Relaxed structures from a DFT study of the etch step (*N)2(*NH)Si(NH2) + HF(g) + H2O(g) → (*N)(*NH)SiF(NH2) + *NH + H2O(g) (HF breaking the Si-N back bond (to *N), with H2O as the proton's relay) on amorphous Si3N4 with 4.3 NH2 and 4.3 NH per nm²

They can include metastable forms, forms that only their symmetry keeps from distorting, and reference structures, such as a clean host or a free molecule. Many lattices were held, and may come from another functional. Learned potentials proposed many of the starting structures, and made any amorphous part.

A slab (1 F, 31 H, 46 N, 1 O and 31 Si atoms), relaxed in r2SCAN+rVV10 with the first 39 atoms held:
110
Lattice="10.7284 0 0 0.5929 10.8538 0 0 0 22.5" pbc="T T F"
H 2.188 4.547 6
H 5.754 2.33 6.18
H 10.494 4.261 6.169
H 3.997 7.335 6.398
H 6.981 8.052 6.418
H 3.483 2.948 6.589
H 6.258 10.457 6.727
H 5.228 4.859 6.786
Si 1.007 4.577 6.898
H 1.956 8.568 7.009
H 10.335 1.802 7.179
N 3.734 6.919 7.282
Si 5.192 1.868 7.478
N 3.711 2.662 7.536
N 8.811 6.255 7.483
H 2.967 10.382 7.474
N 5.474 0.144 7.553
H 8.732 0.884 7.606
H 11.187 8.916 7.608
N 0.959 6.191 7.706
Si 7.428 7.49 7.714
N 8.138 0.096 7.828
Si 4.791 5.75 7.882
Si 2.231 7.385 7.867
N 10.335 8.554 8.019
N 1.193 3.546 8.275
Si 10.277 6.88 8.401
N 3.258 10.443 8.433
Si 10.619 2.415 8.501
N 6.178 6.616 8.522
Si 6.697 0.455 8.707
N 6.376 2.136 8.839
Si 2.889 3.427 8.774
Si 9.291 9.658 8.783
Si 8.696 4.95 8.914
N 7.897 8.588 8.904
N 9.094 3.269 8.985
N 3.942 4.813 9.137
N 2.371 7.853 9.543
Si 2.257 0.793 9.619
N 0.536 1.144 9.572
Si 3.487 9.261 9.632
Si 7.498 3.029 9.841
N 9.801 5.964 9.782
N 7.274 4.739 9.891
N 3.079 2.256 9.992
N 4.979 8.632 10.018
Si 6.641 8.908 10.042
Si 6.427 6.201 10.218
N 7.094 10.527 10.34
N 9.639 10.533 10.32
Si 3.93 5.09 10.824
N 3.413 10.555 10.813
Si 10.519 0.281 10.91
Si 1.969 7.055 11.1
N 7.046 7.584 11.093
N 5.012 6.284 11.248
N 2.304 5.335 11.279
Si 10.018 5.739 11.438
N 7.796 2.458 11.464
Si 8.41 10.34 11.506
Si 3.662 2.449 11.612
N 4.654 3.784 11.583
Si 4.707 7.941 11.63
N 0.944 9.679 11.609
N 10.515 4.112 11.807
N 11.107 7.039 11.751
N 3.027 7.984 12.15
N 4.736 1.264 12.238
N 10.488 1.349 12.303
Si 9.439 2.77 12.292
Si 4.367 10.705 12.269
Si 1.437 4.244 12.371
Si 10.616 8.557 12.384
N 8.943 8.861 12.366
Si 6.449 1.779 12.541
H 5.11 3.996 12.469
N 8.71 6.01 12.499
N 2.236 2.715 12.569
Si 7.899 7.498 12.566
N 5.267 9.279 12.602
Si 2.137 9.364 12.817
N 7.38 0.389 12.908
H 8.591 5.321 13.236
Si 1.312 1.426 13.29
N 2.924 10.816 13.317
H 5.562 9.086 13.554
H 7.697 10.639 13.68
N 6.19 2.899 13.811
N 9.039 3.241 13.921
N 0.842 8.782 13.871
N 1.325 4.865 13.995
N 7.033 7.548 14.042
H 0.868 5.767 14.068
H 9.18 0.31 14.202
H 6.979 3.41 14.183
H 9.862 3.654 14.356
H 8.718 2.501 14.537
H 5.488 2.673 14.501
H 2.207 4.914 14.495
H 6.767 6.675 14.475
H 0.994 8.034 14.537
H 7.302 8.238 14.738
H 10.643 9.996 14.716
N 1.014 1.87 14.9
O 10.019 10.719 15.035
H 1.003 2.859 15.11
H 8.752 10.176 15.441
H 0.362 1.343 15.464
F 7.812 9.867 15.601

A slab (1 F, 31 H, 46 N, 1 O and 31 Si atoms), relaxed in r2SCAN+rVV10 with the first 39 atoms held:
110
Lattice="10.7284 0 0 0.5929 10.8538 0 0 0 22.5" pbc="T T F"
H 2.188 4.547 6
H 5.754 2.33 6.18
H 10.494 4.261 6.169
H 3.997 7.335 6.398
H 6.981 8.052 6.418
H 3.483 2.948 6.589
H 6.258 10.457 6.727
H 5.228 4.859 6.786
Si 1.007 4.577 6.898
H 1.956 8.568 7.009
H 10.335 1.802 7.179
N 3.734 6.919 7.282
Si 5.192 1.868 7.478
N 3.711 2.662 7.536
N 8.811 6.255 7.483
H 2.967 10.382 7.474
N 5.474 0.144 7.553
H 8.732 0.884 7.606
H 11.187 8.916 7.608
N 0.959 6.191 7.706
Si 7.428 7.49 7.714
N 8.138 0.096 7.828
Si 4.791 5.75 7.882
Si 2.231 7.385 7.867
N 10.335 8.554 8.019
N 1.193 3.546 8.275
Si 10.277 6.88 8.401
N 3.258 10.443 8.433
Si 10.619 2.415 8.501
N 6.178 6.616 8.522
Si 6.697 0.455 8.707
N 6.376 2.136 8.839
Si 2.889 3.427 8.774
Si 9.291 9.658 8.783
Si 8.696 4.95 8.914
N 7.897 8.588 8.904
N 9.094 3.269 8.985
N 3.942 4.813 9.137
N 2.371 7.853 9.543
Si 2.259 0.794 9.62
N 0.538 1.149 9.577
Si 3.488 9.26 9.63
Si 7.492 3.03 9.845
N 9.8 5.963 9.785
N 7.272 4.739 9.886
N 3.084 2.259 9.991
N 4.979 8.629 10.02
Si 6.642 8.904 10.042
Si 6.426 6.198 10.217
N 7.094 10.523 10.333
N 9.637 10.538 10.316
Si 3.93 5.094 10.826
N 3.411 10.552 10.812
Si 10.513 0.286 10.908
Si 1.97 7.061 11.097
N 7.06 7.572 11.086
N 5.012 6.288 11.248
N 2.302 5.344 11.267
Si 10.041 5.73 11.438
N 7.776 2.471 11.475
Si 8.408 10.336 11.5
Si 3.663 2.45 11.61
N 4.651 3.793 11.612
Si 4.697 7.941 11.633
N 0.952 9.689 11.601
N 10.537 4.104 11.816
N 0.385 7.048 11.752
N 4.739 1.261 12.205
N 3.022 7.991 12.153
N 10.471 1.353 12.308
Si 9.421 2.777 12.299
Si 4.374 10.707 12.258
Si 1.471 4.262 12.391
Si 10.62 8.568 12.377
N 8.95 8.863 12.355
H 5.058 4.054 12.507
N 8.707 5.994 12.489
Si 6.448 1.76 12.566
N 2.231 2.697 12.558
Si 7.913 7.499 12.553
N 5.267 9.278 12.598
Si 2.137 9.377 12.818
N 7.363 0.362 12.896
Si 1.285 1.424 13.24
N 2.932 10.832 13.317
H 8.873 5.556 13.387
H 5.612 9.101 13.535
H 7.713 10.619 13.682
N 6.133 2.762 13.939
N 8.953 3.025 13.944
N 1.618 4.998 13.937
N 0.828 8.823 13.867
H 1.465 5.994 14.002
N 7.086 7.561 14.044
H 8.318 3.797 14.097
H 9.088 0.484 14.316
H 5.228 2.581 14.355
H 6.657 6.736 14.436
H 6.852 2.739 14.648
H 9.754 3.088 14.569
H 0.95 8.111 14.578
H 1.243 4.508 14.738
H 7.332 8.249 14.749
H 10.564 10.092 14.668
N 0.842 1.94 14.827
O 9.971 10.79 15.072
H 0.19 1.328 15.312
H 1.649 2.089 15.422
H 8.721 10.215 15.483
F 7.793 9.872 15.643

A slab (1 F, 31 H, 46 N, 1 O and 31 Si atoms), relaxed in r2SCAN+rVV10 with the first 39 atoms held:
110
Lattice="10.7284 0 0 0.5929 10.8538 0 0 0 22.5" pbc="T T F"
H 2.188 4.547 6
H 5.754 2.33 6.18
H 10.494 4.261 6.169
H 3.997 7.335 6.398
H 6.981 8.052 6.418
H 3.483 2.948 6.589
H 6.258 10.457 6.727
H 5.228 4.859 6.786
Si 1.007 4.577 6.898
H 1.956 8.568 7.009
H 10.335 1.802 7.179
N 3.734 6.919 7.282
Si 5.192 1.868 7.478
N 3.711 2.662 7.536
N 8.811 6.255 7.483
H 2.967 10.382 7.474
N 5.474 0.144 7.553
H 8.732 0.884 7.606
H 11.187 8.916 7.608
N 0.959 6.191 7.706
Si 7.428 7.49 7.714
N 8.138 0.096 7.828
Si 4.791 5.75 7.882
Si 2.231 7.385 7.867
N 10.335 8.554 8.019
N 1.193 3.546 8.275
Si 10.277 6.88 8.401
N 3.258 10.443 8.433
Si 10.619 2.415 8.501
N 6.178 6.616 8.522
Si 6.697 0.455 8.707
N 6.376 2.136 8.839
Si 2.889 3.427 8.774
Si 9.291 9.658 8.783
Si 8.696 4.95 8.914
N 7.897 8.588 8.904
N 9.094 3.269 8.985
N 3.942 4.813 9.137
N 2.371 7.853 9.543
Si 2.252 0.796 9.61
N 0.533 1.135 9.562
Si 3.484 9.257 9.631
Si 7.495 3.031 9.836
N 9.808 5.957 9.788
N 7.27 4.739 9.883
N 3.07 2.262 9.996
N 4.982 8.64 10.026
Si 6.646 8.912 10.044
Si 6.429 6.201 10.216
N 7.101 10.53 10.346
N 9.642 10.513 10.322
Si 3.91 5.108 10.815
N 3.402 10.558 10.807
Si 10.521 0.262 10.901
Si 1.957 7.076 11.11
N 7.046 7.585 11.091
N 5.013 6.28 11.242
N 2.287 5.351 11.268
N 7.782 2.464 11.457
Si 10.03 5.745 11.455
Si 8.419 10.333 11.523
Si 3.648 2.453 11.614
N 4.633 3.798 11.589
Si 4.718 7.935 11.636
N 0.964 9.682 11.624
N 11.101 7.06 11.772
N 10.527 4.116 11.854
N 4.735 1.268 12.205
N 3.041 7.994 12.151
Si 4.387 10.699 12.221
N 10.483 1.356 12.269
Si 9.426 2.773 12.285
H 5.088 4.107 12.436
Si 1.469 4.272 12.408
Si 10.621 8.581 12.442
N 8.939 8.858 12.384
Si 6.443 1.761 12.537
N 8.693 5.994 12.489
N 2.229 2.699 12.585
Si 7.899 7.491 12.567
N 5.287 9.284 12.595
Si 2.145 9.362 12.848
N 7.388 0.397 12.908
Si 1.265 1.408 13.224
H 8.629 5.333 13.257
N 2.971 10.832 13.328
H 5.55 9.131 13.562
H 7.823 10.692 13.74
N 6.136 2.721 13.948
N 8.971 3.153 13.923
N 0.859 8.827 13.886
H 5.233 3.166 14.045
N 1.644 4.992 13.957
N 7.014 7.47 14.029
H 1.388 5.964 14.062
H 6.875 3.336 14.273
H 8.585 2.349 14.413
H 9.804 3.414 14.446
H 6.903 6.593 14.515
H 0.935 8.205 14.678
H 7.038 8.244 14.682
H 3.559 0.437 14.806
N 0.802 1.841 14.83
H 1.381 4.447 14.767
H 4.782 1.414 14.957
H 10.786 1.271 15.217
O 4.274 0.723 15.423
H 1.572 1.837 15.491
F 6.721 9.976 15.479
H 5.933 10.579 15.517

A slab (1 F, 29 H, 46 N and 31 Si atoms), relaxed in r2SCAN+rVV10 with the first 39 atoms held:
107
Lattice="10.7284 0 0 0.5929 10.8538 0 0 0 22.5" pbc="T T F"
H 2.188 4.547 6
H 5.754 2.33 6.18
H 10.494 4.261 6.169
H 3.997 7.335 6.398
H 6.981 8.052 6.418
H 3.483 2.948 6.589
H 6.258 10.457 6.727
H 5.228 4.859 6.786
Si 1.007 4.577 6.898
H 1.956 8.568 7.009
H 10.335 1.802 7.179
N 3.734 6.919 7.282
Si 5.192 1.868 7.478
N 3.711 2.662 7.536
N 8.811 6.255 7.483
H 2.967 10.382 7.474
N 5.474 0.144 7.553
H 8.732 0.884 7.606
H 11.187 8.916 7.608
N 0.959 6.191 7.706
Si 7.428 7.49 7.714
N 8.138 0.096 7.828
Si 4.791 5.75 7.882
Si 2.231 7.385 7.867
N 10.335 8.554 8.019
N 1.193 3.546 8.275
Si 10.277 6.88 8.401
N 3.258 10.443 8.433
Si 10.619 2.415 8.501
N 6.178 6.616 8.522
Si 6.697 0.455 8.707
N 6.376 2.136 8.839
Si 2.889 3.427 8.774
Si 9.291 9.658 8.783
Si 8.696 4.95 8.914
N 7.897 8.588 8.904
N 9.094 3.269 8.985
N 3.942 4.813 9.137
N 2.371 7.853 9.543
Si 2.23 0.79 9.616
N 0.514 1.138 9.574
Si 3.466 9.254 9.63
Si 7.532 3.032 9.788
N 9.806 5.944 9.781
N 7.254 4.732 9.862
N 3.074 2.244 10.011
N 4.956 8.629 10.045
Si 6.627 8.9 10.041
Si 6.424 6.191 10.213
N 7.043 10.534 10.343
N 9.595 10.563 10.329
Si 3.941 5.053 10.836
N 3.324 10.532 10.813
Si 10.489 0.273 10.922
Si 1.95 7.051 11.09
N 7.04 7.572 11.076
N 8.075 2.545 11.348
N 2.323 5.338 11.279
N 5.017 6.252 11.253
Si 10.04 5.735 11.448
Si 8.337 10.399 11.508
N 4.648 3.726 11.621
Si 4.665 7.898 11.639
N 0.896 9.667 11.623
Si 3.63 2.406 11.656
N 11.088 7.059 11.715
N 10.612 4.14 11.846
H 7.318 2.601 12.021
N 2.983 7.967 12.165
N 10.498 1.352 12.307
Si 9.539 2.826 12.277
N 8.885 8.897 12.346
Si 4.187 10.586 12.288
N 4.523 1.138 12.378
Si 1.517 4.279 12.431
Si 10.547 8.557 12.38
H 5.079 3.992 12.499
N 8.719 6.02 12.5
Si 7.886 7.499 12.546
N 2.215 2.679 12.616
N 5.199 9.227 12.629
Si 2.024 9.296 12.879
N 7.266 0.378 12.953
H 8.625 5.309 13.228
Si 1.25 1.388 13.266
N 2.82 10.743 13.38
Si 5.81 1.096 13.473
H 5.337 9.06 13.618
H 8.374 10.816 13.723
F 6.132 2.649 13.821
N 8.944 3.286 13.839
N 0.725 8.741 13.878
N 1.704 5.024 13.969
H 1.55 6.023 14.011
N 7.011 7.497 14.028
H 8.123 2.818 14.196
H 9.676 3.277 14.542
H 7.029 6.659 14.591
H 0.786 8.039 14.602
H 7.019 8.322 14.611
H 1.299 4.56 14.771
N 5.323 0.323 14.925
N 0.776 1.897 14.854
H 4.382 0.502 15.249
H 0.114 1.274 15.305
H 1.561 2.027 15.483
H 5.958 0.279 15.71

A slab (1 F, 29 H, 46 N and 31 Si atoms), relaxed in r2SCAN+rVV10 with the first 39 atoms held:
107
Lattice="10.7284 0 0 0.5929 10.8538 0 0 0 22.5" pbc="T T F"
H 2.188 4.547 6
H 5.754 2.33 6.18
H 10.494 4.261 6.169
H 3.997 7.335 6.398
H 6.981 8.052 6.418
H 3.483 2.948 6.589
H 6.258 10.457 6.727
H 5.228 4.859 6.786
Si 1.007 4.577 6.898
H 1.956 8.568 7.009
H 10.335 1.802 7.179
N 3.734 6.919 7.282
Si 5.192 1.868 7.478
N 3.711 2.662 7.536
N 8.811 6.255 7.483
H 2.967 10.382 7.474
N 5.474 0.144 7.553
H 8.732 0.884 7.606
H 11.187 8.916 7.608
N 0.959 6.191 7.706
Si 7.428 7.49 7.714
N 8.138 0.096 7.828
Si 4.791 5.75 7.882
Si 2.231 7.385 7.867
N 10.335 8.554 8.019
N 1.193 3.546 8.275
Si 10.277 6.88 8.401
N 3.258 10.443 8.433
Si 10.619 2.415 8.501
N 6.178 6.616 8.522
Si 6.697 0.455 8.707
N 6.376 2.136 8.839
Si 2.889 3.427 8.774
Si 9.291 9.658 8.783
Si 8.696 4.95 8.914
N 7.897 8.588 8.904
N 9.094 3.269 8.985
N 3.942 4.813 9.137
N 2.371 7.853 9.543
Si 2.23 0.79 9.618
N 0.514 1.138 9.574
Si 3.467 9.254 9.63
Si 7.532 3.033 9.788
N 9.807 5.943 9.781
N 7.254 4.732 9.861
N 3.074 2.244 10.011
N 4.956 8.628 10.044
Si 6.626 8.9 10.04
Si 6.424 6.191 10.213
N 7.041 10.534 10.344
N 9.594 10.562 10.329
Si 3.942 5.053 10.836
N 3.326 10.532 10.814
Si 10.489 0.273 10.922
Si 1.95 7.05 11.09
N 7.04 7.573 11.078
N 8.079 2.547 11.346
N 2.324 5.339 11.279
N 5.017 6.251 11.253
Si 10.04 5.735 11.447
Si 8.336 10.397 11.507
N 4.648 3.726 11.621
Si 4.666 7.898 11.639
N 0.896 9.668 11.622
Si 3.63 2.406 11.656
N 11.087 7.06 11.713
N 10.613 4.141 11.848
H 7.321 2.578 12.02
N 2.982 7.967 12.165
N 10.497 1.352 12.309
Si 9.539 2.827 12.278
N 8.885 8.898 12.345
Si 4.186 10.586 12.292
N 4.522 1.138 12.381
Si 1.519 4.279 12.432
Si 10.547 8.558 12.379
H 5.083 3.99 12.497
N 8.717 6.018 12.496
Si 7.887 7.499 12.546
N 2.215 2.679 12.616
N 5.199 9.227 12.629
N 7.266 0.384 12.947
Si 2.023 9.296 12.879
H 8.632 5.315 13.231
Si 1.25 1.389 13.266
N 2.817 10.744 13.38
Si 5.81 1.096 13.474
H 5.348 9.06 13.616
H 7.809 0.006 13.719
F 6.127 2.651 13.824
N 8.942 3.282 13.84
N 0.724 8.74 13.878
N 1.709 5.029 13.967
H 1.576 6.031 14.002
N 7.022 7.501 14.033
H 8.106 2.833 14.187
H 9.667 3.258 14.55
H 7.014 6.657 14.586
H 0.783 8.036 14.599
H 7.044 8.32 14.622
H 1.292 4.577 14.77
N 5.338 0.322 14.929
N 0.776 1.898 14.855
H 4.416 0.533 15.291
H 0.124 1.267 15.309
H 1.564 2.035 15.48
H 5.997 0.256 15.692

A slab (1 F, 29 H, 46 N and 31 Si atoms), relaxed in r2SCAN+rVV10 with the first 39 atoms held:
107
Lattice="10.7284 0 0 0.5929 10.8538 0 0 0 22.5" pbc="T T F"
H 2.188 4.547 6
H 5.754 2.33 6.18
H 10.494 4.261 6.169
H 3.997 7.335 6.398
H 6.981 8.052 6.418
H 3.483 2.948 6.589
H 6.258 10.457 6.727
H 5.228 4.859 6.786
Si 1.007 4.577 6.898
H 1.956 8.568 7.009
H 10.335 1.802 7.179
N 3.734 6.919 7.282
Si 5.192 1.868 7.478
N 3.711 2.662 7.536
N 8.811 6.255 7.483
H 2.967 10.382 7.474
N 5.474 0.144 7.553
H 8.732 0.884 7.606
H 11.187 8.916 7.608
N 0.959 6.191 7.706
Si 7.428 7.49 7.714
N 8.138 0.096 7.828
Si 4.791 5.75 7.882
Si 2.231 7.385 7.867
N 10.335 8.554 8.019
N 1.193 3.546 8.275
Si 10.277 6.88 8.401
N 3.258 10.443 8.433
Si 10.619 2.415 8.501
N 6.178 6.616 8.522
Si 6.697 0.455 8.707
N 6.376 2.136 8.839
Si 2.889 3.427 8.774
Si 9.291 9.658 8.783
Si 8.696 4.95 8.914
N 7.897 8.588 8.904
N 9.094 3.269 8.985
N 3.942 4.813 9.137
N 2.371 7.853 9.543
N 0.519 1.102 9.514
Si 2.233 0.784 9.605
Si 3.482 9.257 9.629
N 9.797 5.96 9.787
Si 7.531 3.015 9.875
N 7.27 4.732 9.899
N 3.019 2.248 10.005
N 4.974 8.636 10.044
Si 6.647 8.913 10.054
Si 6.422 6.193 10.211
N 7.079 10.538 10.341
N 9.636 10.539 10.309
Si 3.93 5.08 10.833
N 3.349 10.537 10.815
Si 10.543 0.236 10.871
Si 1.945 7.079 11.102
N 7.066 7.564 11.076
N 2.311 5.372 11.285
N 5.021 6.272 11.256
Si 10.034 5.776 11.439
N 8.096 2.56 11.459
Si 8.391 10.454 11.498
Si 3.59 2.443 11.625
N 4.576 3.751 11.574
Si 4.669 7.919 11.638
N 0.92 9.65 11.622
N 11.082 7.077 11.757
N 10.612 4.201 11.874
Si 9.676 2.781 12.108
N 10.645 1.36 12.195
N 2.997 7.977 12.175
N 4.502 1.198 12.326
H 5.283 3.849 12.328
Si 4.241 10.619 12.291
Si 10.548 8.593 12.413
N 8.881 8.936 12.376
Si 1.519 4.322 12.452
N 8.704 6.035 12.516
Si 7.893 7.548 12.544
N 5.235 9.244 12.62
N 2.221 2.752 12.661
H 7.038 4.542 12.79
N 7.523 0.543 12.886
Si 2.052 9.31 12.882
H 4.869 1.457 13.238
Si 7.398 2.226 13.232
Si 1.322 1.387 13.269
N 6.604 3.783 13.307
H 8.946 5.689 13.438
N 2.858 10.743 13.383
H 5.472 9.058 13.587
H 7.999 10.802 13.698
N 9.06 2.739 13.83
N 0.748 8.78 13.891
N 1.467 4.989 14.056
H 1.244 5.979 14.078
N 7.081 7.569 14.064
H 6.288 4.068 14.224
H 9.01 3.626 14.319
H 9.652 2.107 14.393
H 6.756 6.718 14.497
H 2.333 4.857 14.567
F 6.675 1.855 14.715
H 0.795 8.133 14.665
H 7.325 8.266 14.752
N 0.78 1.731 14.879
H 1.027 2.647 15.237
H 1.006 1.018 15.559

A slab (1 F, 31 H, 46 N, 1 O and 31 Si atoms), relaxed in r2SCAN+rVV10 with the first 39 atoms held:
110
Lattice="10.7284 0 0 0.5929 10.8538 0 0 0 22.5" pbc="T T F"
H 2.188 4.547 6
H 5.754 2.33 6.18
H 10.494 4.261 6.169
H 3.997 7.335 6.398
H 6.981 8.052 6.418
H 3.483 2.948 6.589
H 6.258 10.457 6.727
H 5.228 4.859 6.786
Si 1.007 4.577 6.898
H 1.956 8.568 7.009
H 10.335 1.802 7.179
N 3.734 6.919 7.282
Si 5.192 1.868 7.478
N 3.711 2.662 7.536
N 8.811 6.255 7.483
H 2.967 10.382 7.474
N 5.474 0.144 7.553
H 8.732 0.884 7.606
H 11.187 8.916 7.608
N 0.959 6.191 7.706
Si 7.428 7.49 7.714
N 8.138 0.096 7.828
Si 4.791 5.75 7.882
Si 2.231 7.385 7.867
N 10.335 8.554 8.019
N 1.193 3.546 8.275
Si 10.277 6.88 8.401
N 3.258 10.443 8.433
Si 10.619 2.415 8.501
N 6.178 6.616 8.522
Si 6.697 0.455 8.707
N 6.376 2.136 8.839
Si 2.889 3.427 8.774
Si 9.291 9.658 8.783
Si 8.696 4.95 8.914
N 7.897 8.588 8.904
N 9.094 3.269 8.985
N 3.942 4.813 9.137
N 2.371 7.853 9.543
Si 2.262 0.793 9.618
N 0.541 1.138 9.56
Si 3.489 9.26 9.63
Si 7.496 3.032 9.838
N 9.795 5.969 9.782
N 7.275 4.743 9.89
N 3.079 2.257 9.995
N 4.983 8.629 10.003
Si 6.643 8.919 10.044
Si 6.428 6.204 10.219
N 7.103 10.534 10.342
N 9.646 10.526 10.312
Si 3.931 5.084 10.826
N 3.419 10.555 10.815
Si 10.523 0.273 10.893
Si 1.973 7.05 11.098
N 7.029 7.596 11.113
N 5.014 6.278 11.245
N 2.305 5.328 11.289
Si 10.016 5.744 11.437
N 7.793 2.468 11.458
Si 8.424 10.34 11.513
Si 3.661 2.445 11.618
N 4.647 3.782 11.595
Si 4.722 7.938 11.62
N 0.959 9.686 11.615
N 10.505 4.114 11.793
N 0.385 7.036 11.75
N 3.04 7.979 12.137
N 4.739 1.266 12.246
N 10.492 1.36 12.268
Si 9.431 2.765 12.273
Si 4.38 10.704 12.269
Si 1.425 4.233 12.366
Si 10.636 8.559 12.389
N 8.97 8.859 12.35
Si 6.46 1.765 12.548
H 5.119 3.989 12.475
N 8.709 6.02 12.504
N 2.223 2.7 12.573
Si 7.917 7.52 12.571
N 5.256 9.276 12.598
Si 2.155 9.352 12.812
N 7.38 0.378 12.891
Si 1.28 1.389 13.234
H 8.569 5.331 13.234
N 2.931 10.817 13.323
H 5.728 9.112 13.481
N 6.213 2.898 13.814
H 7.946 10.734 13.78
N 9.072 3.197 13.92
N 0.878 8.743 13.867
N 1.278 4.81 14.006
H 0.835 5.717 14.097
N 7.101 7.657 14.068
H 7.036 3.359 14.184
H 9.841 3.723 14.329
H 8.84 2.423 14.535
H 5.548 2.643 14.53
H 2.141 4.817 14.539
H 6.709 6.847 14.525
H 1.057 7.95 14.473
H 7.453 8.337 14.738
N 0.849 1.643 14.903
H 10.847 9.806 15.016
H 0.659 2.612 15.14
H 10.265 0.434 15.464
H 1.603 1.319 15.502
F 8.066 10.069 15.507
H 9.075 10.266 15.597
O 10.424 10.426 15.678

A slab (1 F, 31 H, 46 N, 1 O and 31 Si atoms), relaxed in r2SCAN+rVV10 with the first 39 atoms held:
110
Lattice="10.7284 0 0 0.5929 10.8538 0 0 0 22.5" pbc="T T F"
H 2.188 4.547 6
H 5.754 2.33 6.18
H 10.494 4.261 6.169
H 3.997 7.335 6.398
H 6.981 8.052 6.418
H 3.483 2.948 6.589
H 6.258 10.457 6.727
H 5.228 4.859 6.786
Si 1.007 4.577 6.898
H 1.956 8.568 7.009
H 10.335 1.802 7.179
N 3.734 6.919 7.282
Si 5.192 1.868 7.478
N 3.711 2.662 7.536
N 8.811 6.255 7.483
H 2.967 10.382 7.474
N 5.474 0.144 7.553
H 8.732 0.884 7.606
H 11.187 8.916 7.608
N 0.959 6.191 7.706
Si 7.428 7.49 7.714
N 8.138 0.096 7.828
Si 4.791 5.75 7.882
Si 2.231 7.385 7.867
N 10.335 8.554 8.019
N 1.193 3.546 8.275
Si 10.277 6.88 8.401
N 3.258 10.443 8.433
Si 10.619 2.415 8.501
N 6.178 6.616 8.522
Si 6.697 0.455 8.707
N 6.376 2.136 8.839
Si 2.889 3.427 8.774
Si 9.291 9.658 8.783
Si 8.696 4.95 8.914
N 7.897 8.588 8.904
N 9.094 3.269 8.985
N 3.942 4.813 9.137
N 2.371 7.853 9.543
Si 2.261 0.796 9.61
N 0.54 1.143 9.56
Si 3.472 9.261 9.638
Si 7.489 3.039 9.844
N 9.801 5.961 9.793
N 7.271 4.751 9.888
N 3.078 2.261 9.995
N 4.971 8.64 9.985
Si 6.618 8.934 10.003
Si 6.408 6.208 10.223
N 7.095 10.538 10.33
N 9.644 10.54 10.293
Si 3.922 5.076 10.825
N 3.394 10.562 10.811
Si 10.53 0.254 10.88
Si 2.003 7.062 11.108
N 6.923 7.654 11.146
N 4.995 6.271 11.228
N 2.299 5.329 11.274
N 7.787 2.493 11.484
Si 10.026 5.745 11.464
Si 8.422 10.311 11.477
Si 3.652 2.437 11.619
N 4.644 3.775 11.608
Si 4.799 7.945 11.633
N 0.959 9.663 11.586
N 0.414 7.027 11.763
N 10.506 4.106 11.866
N 3.077 8.012 12.138
N 4.721 1.241 12.225
Si 9.437 2.745 12.23
N 10.475 1.331 12.265
N 8.966 8.834 12.271
Si 4.335 10.695 12.273
Si 1.468 4.261 12.409
Si 10.628 8.546 12.365
H 5.048 4.031 12.505
N 8.707 6.045 12.487
Si 6.424 1.746 12.561
N 2.215 2.687 12.572
Si 7.889 7.517 12.571
N 5.222 9.285 12.692
Si 2.137 9.348 12.819
N 7.264 0.279 12.854
H 6.181 9.568 12.881
Si 1.272 1.391 13.22
H 8.506 5.453 13.301
N 2.904 10.818 13.316
H 7.718 0.066 13.74
N 6.21 2.744 13.914
N 0.819 8.809 13.859
N 9.087 2.92 13.996
N 1.606 4.98 13.96
H 1.31 5.943 14.048
N 7.094 7.506 14.066
H 6.715 3.584 14.206
H 6.288 8.057 14.311
H 8.565 2.118 14.355
H 5.358 2.618 14.439
H 8.548 3.83 14.364
H 10.009 2.862 14.47
H 7.164 6.629 14.581
H 0.936 8.095 14.568
H 10.429 10.054 14.711
N 0.797 1.846 14.826
H 1.317 4.441 14.765
F 7.796 4.855 14.778
O 9.83 10.704 15.163
H 0.174 1.174 15.277
H 1.598 1.991 15.432
H 9.395 10.19 15.852
